First-principles data

optB88-vdW//rev-vdW-DF2 run on Pt(CH3)3Cp adsorbed on Si-terminated PtSi(011) (axes b < a < c) precovered with 5.7 I per nm², 1.58 nm² surface supercell (remark: the same calculation in rev-vdW-DF2 missed its lab check on clean surfaces) finished: formation energy (against Pt(CH3)3Cp(g)) = -0.59 eV
RPBE//rev-vdW-DF2 run on H adsorbed on the Si-terminated (112) surface of tetragonal MoSi2 with 7.3 preadsorbed O atoms per nm², 1.24 nm² surface supercell (remark: the same calculation in rev-vdW-DF2 missed its lab check on clean surfaces; the surface itself rearranges; the layer rearranges into a lower form than its reference; may include a further rebuilding of the surface) finished: formation energy relative to H2(g) = 0.23 eV, ΔΔE_ads vs. clean surface (positive = weaker binding) = 0.70 eV
rev-vdW-DF2 run on SiH2Cl adsorbed on the N(CH3)2-precovered Si-terminated TaSi2(10-12) surface (3.9 N(CH3)2/nm²), 1.53 nm² surface supercell (remark: this method missed its lab check on clean surfaces; the layer rearranges into a higher form than its reference, and a lower one may exist) finished: formation energy E_f with respect to gaseous SiH4, HCl and H2 = -1.15 eV, ΔΔE_ads vs. clean surface (positive = weaker binding) = 0.61 eV
r2SCAN+rVV10//rev-vdW-DF2 run on H adatom on the Rh(211) surface with an initial CO areal density of 5.6 nm⁻², 1.07 nm² surface supercell (remark: the same calculation in rev-vdW-DF2 missed its lab check on clean surfaces; the slab's lower magnetic state isn't used) finished: formation energy relative to H2(g) = -0.57 eV, ΔΔE_ads vs. clean surface (positive = weaker binding) = 0.11 eV
r2SCAN run on F_i point defect near the interface of a-HfO2 on a-InGaZn4O7, 4.6 Å into the amorphous HfO2 from interface 1, bonded to 2 Hf at charge +1, bonded to 3 Hf at charge -1, Fermi level at the VBM of amorphous InGaZn4O7, against F2 molecules (remark: one site in one model; includes a wider rearrangement of the stack; not checked against measurements) finished: E_f (q = 0) = -1.69 eV
rev-vdW-DF2 run on single H atom on CoAl(110) (Al/Co termination) with 3.3 preadsorbed CH2CHCH2 per nm², 0.91 nm² surface supercell (remark: this method missed its lab check on clean surfaces) finished: formation energy relative to H2(g) = -0.82 eV, ΔΔE_ads vs. clean surface (positive = weaker binding) = -0.08 eV
r2SCAN+rVV10//rev-vdW-DF2 run on CH3C(O)CHC(CH2)O adsorbate on Ni2Al3(10-11), Al-terminated (remark: the same calculation in rev-vdW-DF2 missed its lab check) finished: formation energy E_f with respect to gaseous CH4, H2O and H2 = 2.32 eV
r2SCAN+rVV10//rev-vdW-DF2 run on SiH2Cl adsorbed on Ru/Si-terminated CsCl-type RuSi(110) precovered with 6.2 CO per nm², 0.97 nm² surface supercell (remark: the same calculation in rev-vdW-DF2 missed its lab check on clean surfaces) finished: formation energy E_f with respect to gaseous SiH4, HCl and H2 = -2.17 eV, ΔΔE_ads vs. clean surface (positive = weaker binding) = 0.21 eV